BaCu2S2 (barium copper sulfide) (I4/mmm, No. 139), under biaxial strain of +3% in the (001) plane by PBEsol (remark: without LO-TO splitting) => highest phonon wavenumber at q = 0 (without LO–TO splitting) 289 cm^-1